Computed values

Within HSE06, interstitial O in amorphous InGaZnO4 of low density (5.24 g/cm³) (remark: a learned potential made the glass; not checked against measurements, and a related check on crystals missed) is found to have a standard deviation of the ε(0/-2) transition level across defect sites of 0.19 eV and a site-to-site spread (1σ) in the (0/-2) defect level position above E_v of 0.21 eV.
A Ga atom (neighbours O at 1.86, 1.87 and 1.88 Å; H at 1.62 Å; nearest metal Ga at 3.01 Å; 1.62 Å from the defect) at an O vacancy holding one H (charge -1; as H on metal; the missing O was bonded to 3 Ga; nearest metals Ga at 1.8 Å, Ga at 2.2 Å, Ga at 2.4 Å, Ga at 2.8 Å and Zn at 3.2 Å) in amorphous InGaZnO_x (In/Ga/Zn molar ratio 1/4/1) was studied in LAK ΔSCF on r2SCAN geometries (remark: not checked against measurements; a learned potential made the glass; it may ionize in a larger cell; metals trap two of the electrons, and in HSE06 such forms are almost never as stable as charge +1; without the cell's charged background, about 0.2 eV higher per unit of positive charge), where its Ga 2p chemical shift in binding energy, referenced to the average of all Ga sites in the defect-free film equals -0.13 eV.
The band of the umbrella of CH3 bonded to N (2 modes per cell) at the reacting site after the step SiMe3(NMe2) → SiMe3* + NMe2* on adsorbate-free α-Al₂O₃(0001) (computational cell 1.4 nm² in area) was studied in PBEsol (remark: not checked against measurements; the product may have lower forms; rough, from few k-points), where its total in-plane IR intensity per cell (both components added) equals 22 km/mol.
Within ωB97M-V/SMD//B3LYP-D4, the aqueous cleavage of the Zr-O bond of Zr(OH)3-OZr(OH)3 (a cluster model of ZrO2) by water (3 further explicit waters, in pure water, hydrolysis) (remark: this method missed its lab check; includes the metal's uptake of water; the metal may hold too few waters; forms with a further bridge, which can be much lower, were left out) is found to have a ΔG of the reactant complex vs. separated reactants (25 °C) of -67.2 kJ mol⁻¹, a free energy barrier to Zr–O bond breaking measured from the isolated reactants at 25 °C of -12.7 kJ mol⁻¹ and a free energy of the product complex with respect to the isolated reactants at 25 °C of -14.3 kJ mol⁻¹.